Simulation summary

| Formula | Space group | Case | Functional | Remark | Result |
|---|---|---|---|---|---|
| HfSb2 | P4/nmm | under +2.25% shear between [110] and [001] | rMS-RPBEl | - | density of states within about 0.2 eV of the Fermi level 0.360 states/eV per atom; energy relative to the unstrained cell 1.027 meV/atom; shear stress 0.605 GPa |
| Zn2InAl2 | I4/mmm | - | MS-B86bl | - | density of states within about 0.2 eV of the Fermi level 0.260 states/eV per atom |
| Ba2BO3Br | P-3m1 | - | LAK | doubtful: it includes the strain energy of another functional's geometry | formation energy -3.03 eV per atom |
| NbPt3 | P4/mmm | - | optB88-vdW | - | density of states within about 0.2 eV of the Fermi level 0.772 states/eV per atom; mean Fermi velocity 5.804 10⁵ m/s |
| Cu2AlGaTe4 | I-4 | - | PBEsol | doubtful | electron effective mass 0.20 electron masses |
| KNaTa2O6 | Fm-3m | -1.5% (001) biaxial strain | PBEsol | without LO-TO splitting | highest zone-center phonon 991 cm⁻¹ |
| Be2Si2P3Sb | C2 | - | r2SCAN | - | lattice constant a 11.74 Å; lattice constant b 5.286 Å; lattice constant c 5.296 Å; density 3.256 g/cm³; mean distance to the nearest neighbour 2.229 Å; β of the conventional cell 116.3 ° |
| MgZn3SeTe3 | R3m | - | GW (G₀W₀@HSE06) | - | theoretical smallest direct gap 2.803 eV |
| Cs2KAlCl6 | Fm-3m | - | r2SCAN | - | bulk modulus 22 GPa |
| Y2Si2S7 | C2/m | - | PBEsol | - | formation energy -1.20 eV per atom |
| Rh2AuZn3 | Cmmm | - | SevenNet-l3i5 (machine-learned potential) | - | shear modulus (Hill average) 33.40 GPa; Young's modulus (Hill average) 93.38 GPa; Poisson's ratio (Hill average) 0.398; longitudinal speed of sound in a polycrystal 4.173 km/s; transverse speed of sound in a polycrystal 1.717 km/s; elastic Debye temperature 236.6 K |
| Hf2SnS4Se2 | Cm | - | SevenNet-0+D3(BJ) (machine-learned potential) | - | shear modulus (Hill average) 20.61 GPa; Young's modulus (Hill average) 52.73 GPa; Poisson's ratio (Hill average) 0.279 |
| Zn2Al3 | R-3m | - | SevenNet-0 (machine-learned potential) | without LO-TO splitting | highest zone-center phonon 213 cm⁻¹ |
| RbLiZnF6 | P312 | with the lattice vectors of RbLiHgF6 | HSE03 | - | lowest optical phonon at the zone centre (negative if imaginary) -286.4 cm⁻¹ |
| ZnCd3SSe2Te | Cm | - | HSE03 | - | theoretical smallest direct gap 1.167 eV |
| Au2Al2S3Se | C2 | with the lattice vectors of Ag2Al2S3Se | PBEsol | - | mean electronic relative permittivity 7.885; long-wavelength refractive index (mean over directions) 2.808 |